DFT results

According to r²SCAN, the (001) face of Ba7Fe(BO3)6 [P-1, no. 2] (Ba termination above 3 O and, on the other side, BO termination above BaO2) has an averaged surface energy E_surf of 0.69 J/m2, an occupied surface-state level above the bulk VBM of 0.31 eV and an azimuthally averaged mean surface stress (tensile > 0) of -0.3 N/m.

At the r2SCAN with HSE06 band edges level, Sb-site Se in half-Heusler YPtSb (remark: further charges may be stable) shows a (0/+1) level relative to the valence band maximum of 0.79 eV and a (0/+1) level's depth below the conduction band minimum of 0.00 eV.

At the r2SCAN with HSE06 band edges level, K vacancy in KNaS [Pnma] (remark: further charges may be stable) shows an emission linewidth at 300 K for electron capture by the 0 charge state of 0.44 eV.

At the r²SCAN level, the (110) face of Sc6Al2N [Fm-3m, no. 225] (4 Sc termination above Sc2Al2N and, on the other side, Sc2Al2N termination above 4 Sc) shows an averaged surface energy E_surf of 1.63 J/m2 and an azimuthally averaged mean surface stress (tensile > 0) of 1.1 N/m.

At the r²SCAN level, the (110) surface of LaIr2 [Fd-3m] (ending in half a plane of Ir over LaIr) shows a workfunction of 3.78 eV.

At the r2SCAN+rVV10 level, the (10-11) face of Sr5Bi3 [P63/mcm, no. 193] (a half-occupied layer of Sr termination above Bi) shows an E_surf of 0.69 J/m2.

According to r²SCAN, the (110) face of Heusler Ni2ZrSn (Ni2ZrSn termination above Ni2ZrSn) has an E_surf of 1.56 J/m2.

According to DD-RSH-CAM, an O vacancy in Pb3ZrTi2O9 [Cm, no. 8] (Wyckoff site 2a, x = 0.12, y = 0, z = 0.66) (remark: further charges may be stable) has a (0/+2) level relative to the valence band maximum of 3.08 eV and a (0/+2) level's depth below the conduction band minimum of 0.92 eV.

At the r2SCAN+rVV10 level, the (010) face of TlSnPS4 [Pna21, no. 33] (Tl (out of TlPS) termination above S, S, PS (out of TlPS), Sn, S, S, Sn, TlPS, S, S, S, S, TlPS and Sn) shows a calculated forbidden gap width at the crystal surface of 1.75 eV.

According to r2SCAN with HSE06 band edges, a native Mo interstitial in Bi2Mo3O12 [P21/c, no. 14] (growth conditions most conducive to defect formation) (remark: further charges may be stable) has a formation energy at the VBM for charge state 0 of 5.55 eV.

According to r2SCAN+rVV10, the random-alloy phase of In0.375Ga0.625Se [P-6m2, no. 187] has an alloy mixing energy E_mix of 12.3 meV/atom, an interaction parameter Ω of 0.105 eV per shared site, a mass density of 5.21 g/cm^3 and a departure of the cell volume from Vegard's law (positive if larger) of 0.4 %.

At the r2SCAN+rVV10 with HSE06 band edges level, In-site Mg in CdIn2GeAs4 [I-42m, no. 121] shows a (−1/0) level relative to the valence band maximum of 0.02 eV and a (−1/0) level's depth below the conduction band minimum of 0.45 eV.

According to r²SCAN, Be on B's site next to a vacancy of B in h-BN [P63/mmc] (remark: Be_B–v_B(-3) may not be converged; Be_B–v_B(-4) may not be converged; Be_B–v_B can rearrange into a lower defect) has a (−4/−3) level relative to the valence band maximum of 4.78 eV.

According to HSE06, F on O's site next to Hf on In's site in InGaZnO4 [P2/m] (an ordered alloy) has a binding energy E_b (energy released on pairing) for Fermi energy at the valence band edge of -0.13 eV, a binding energy E_b (energy released on pairing) for Fermi energy at mid-gap of -0.13 eV, a binding energy E_b (energy released on pairing) for Fermi energy at the conduction band edge of -0.13 eV and a binding energy E_b (energy released on pairing) for neutral pair from neutral constituents of -0.13 eV.

At the r²SCAN level, a dilute Ga solute in NbCrGe [P-62m] (remark: it replaces Ge) shows a solution energy at the solubility limit of 0.73 eV and a change in volume on solute incorporation of -0.5 Å³ per solute atom.

According to r2SCAN+rVV10 with HSE06 band edges, Se vacancy in Mo2SeS3 [P3m1] has a number of unpaired electrons in the 0 charge state of 0.00 and a number of unpaired electrons in the -1 charge state of 1.

At the HSE06 level, F on O's site in Cd3SiO5 [P4/nmm] (site 2c at 0.25 0.25 0.89) (remark: further charges may be stable) shows a (0/+1) level relative to the valence band maximum of 2.50 eV and a (0/+1) level's depth below the conduction band minimum of 0.02 eV.

At the r2SCAN+rVV10 level, the (130) surface of Sr3P4 [Fdd2] (ending in P over 3 P) shows an outward relaxation of surface P atoms relative to the slab center of -0.67 Å.

At the r²SCAN level, the (110) face of LaV2Al20 [Fd-3m, no. 227] (a half-occupied layer of VAl termination above 2 Al) shows a workfunction of 4.27 eV.

At the r²SCAN level, the (001) surface of Sr2NdSbO6 [P21/c] (ending in 2 O over NdSb, from the bulk band edges) (remark: 4f levels left out) shows a VBM depth below vacuum of 5.65 eV.

At the r²SCAN level, a neutral Be vacancy in BeSiAsP [Cc, no. 9] (Be-rich chemical potentials) shows an E_f (unrelaxed) of 3.39 eV.

According to HSE06, Ca on Zr's site next to a vacancy of O in monoclinic ZrO2 [P21/c] (remark: the host may rearrange around Ca_Zr–v_O(+2); a lower state of Ca_Zr–v_O(+2) may be missing; shallow levels aren't counted) has a max. stable charge state of 2 e.

At the r²SCAN level, the (110) surface of Li7Sn2 [Cmmm] (ending in half a plane of Li over 2 Li) shows a workfunction of 2.78 eV.

At the HSE06 level, the (100) face of CsBeAsO4 [Pna21, no. 33] (a half-occupied layer of Cs2O2 termination above BeAs, 2 O, O, O, 2 O, BeAs and Cs2O2, from the bulk band edges) shows a conduction band minimum below the vacuum level of 0.54 eV.